monoclinic HfO2 in P21/c, No. 14, N–H defect pair (N_O–H_i), most stable geometry for each charge state; HSE06 hybrid DFT (remark: the pair may not be bound; its two charges lie on unlike sites or axes; not checked against measurements); transition level above valence band (0/-2): 4.58 eV; pressure coefficient of the transition level's height above the valence band (0/-2): 13 meV/GPa; pressure coefficient of the transition level's depth below the conduction band (0/-2): -13 meV/GPa